Calculations on an O atom (bonded to 1 In and 3 Ga; to 1 In and 2 Ga without the defect; 3.24 Å from the defect) at an O vacancy holding one H (charge -1; as H on metal; the missing O was bonded to 2 In and 1 Ga; nearest metals Ga at 1.5 Å, In at 2.0 Å, In at 2.6 Å, In at 3.2 Å and Ga at 3.2 Å) in amorphous In-Ga oxide (In:Ga = 2:1) with r²SCAN (remark: such values missed their lab check; a learned potential made the glass; it may ionize in a larger cell; metals trap two of the electrons, and in HSE06 such forms are almost never as stable as charge +1) yield a quadrupole coupling C_Q of ¹⁷O of 3.34 MHz and a field-gradient asymmetry η of 0.28.
With LAK on r²SCAN geometries, we obtain for an O atom (bonded to 3 In at 2.05 to 2.16 Å) in indium zinc oxide (amorphous, 5 In per 1 Zn) (defect-free, quenched sample 5) (remark: such values missed their lab check; a learned potential made the glass) a quadrupole coupling C_Q of ¹⁷O of 3.51 MHz.
Calculations on an O atom (bonded to 2 In and 1 Ga; 2.78 Å from the defect) at interstitial H (charge -1; as H on metal; nearest metals Ga at 1.5 Å, In at 2.7 Å, Ga at 2.8 Å, Ga at 3.5 Å and Ga at 3.6 Å) in indium gallium oxide (amorphous, 1 In per 2 Ga) with LAK on r²SCAN geometries (remark: such values missed their lab check; a learned potential made the glass; usually not the lowest form at this charge; includes a lasting rearrangement of the glass) yield a quadrupole coupling C_Q of ¹⁷O of 4.05 MHz.
With LAK on r²SCAN geometries, we obtain for an O atom (bonded to 2 In and 2 Zn; 2.60 Å from the defect) at an O vacancy with one H 2.7 Å away (charge -1; as H on metal; the missing O was bonded to 3 In and 1 Zn; the metals nearest to the vacant site are In at 1.5 Å, In at 2.1 Å, Zn at 2.2 Å, In at 2.4 Å and In at 3.7 Å) in amorphous In-Zn oxide (In:Zn = 2:1) (remark: such values missed their lab check; a learned potential made the glass; it may ionize in a larger cell; metals trap two of the electrons, and in HSE06 such forms are almost never as stable as charge +1) a quadrupole coupling C_Q of ¹⁷O of 1.63 MHz.